With PBEsol, we obtain for B1 LaN a modulus of rigidity (Hill average) of 68.49 GPa, a VRH Young's modulus of 174.5 GPa, an elastic stiffness coefficient c<sub>11</sub> of 217.9 GPa, an elastic stiffness coefficient c<sub>12</sub> of 84.11 GPa, an elastic stiffness coefficient c<sub>44</sub> of 69.57 GPa and a Poisson's ratio (Voigt–Reuss–Hill average) of 0.274.